Computed values

Crystal & Symmetry & System & Theory & Remark & Result \\
\hline
Mo4HfSiN2 & P-6m2 & - & r2SCAN & - & density 9.383 g cm⁻³; average distance from each atom to its closest neighbor 2.284 Å; a-axis lattice constant 3.087 Å; c lattice constant 13.26 Å; Mo-site bond length averaged over the 3 nearest neighbours 2.114 Å \\
Ba$_2$Ir$_4$In$_3$Ga & No. 115 & - & PBEsol & - & density 10.87 g cm⁻³; average distance from each atom to its closest neighbor 2.796 Å; a-axis lattice constant 4.569 Å; c lattice constant 10.67 Å; d$_{avg}$ (Ir site to first-shell neighbours) 2.645 Å \\
TaNbC$_2$ & No. 12 & R-3m site ordering & r2SCAN & - & density 11.04 g cm⁻³; average distance from each atom to its closest neighbor 2.228 Å \\
NiAu & No. 166 & - & r2SCAN & doubtful & density 14.83 g cm⁻³; a-axis lattice constant 2.788 Å; Ni-site bond length averaged over the 12 nearest neighbours 2.728 Å \\
Pb$_2$AlTaO$_6$ & No. 148 & - & r2SCAN+rVV10 & - & density 7.781 g cm⁻³; average distance from each atom to its closest neighbor 1.985 Å; a-axis lattice constant 5.156 Å; c lattice constant 39.96 Å; Pb-site bond length averaged over the 3 nearest neighbours 2.248 Å \\
Nb$_2$CoIrPt$_8$ & No. 115 & - & r2SCAN & - & density 16.96 g cm⁻³; average distance from each atom to its closest neighbor 2.684 Å; a-axis lattice constant 5.147 Å; c lattice constant 7.383 Å; Pt-site bond length averaged over the 6 nearest neighbours 2.586 Å \\
SnTi$_3$C$_2$Se$_2$ & No. 156 & - & r2SCAN & - & density 5.900 g cm⁻³; average distance from each atom to its closest neighbor 2.317 Å; a-axis lattice constant 3.318 Å; c lattice constant 13.12 Å; Sn-site bond length averaged over the 3 nearest neighbours 2.507 Å \\
Pb$_2$CrWO$_6$ & No. 225 & -1.6% strain applied along the [110] axis & r2SCAN & - & density 10.08 g cm⁻³; average distance from each atom to its closest neighbor 2.120 Å; shortest bond length from O to its first coordination sphere 1.956 Å; distance from oxygen to the furthest atom in its first coordination sphere 1.998 Å; mean transverse strain ε$_{trans}$ 0.526 % \\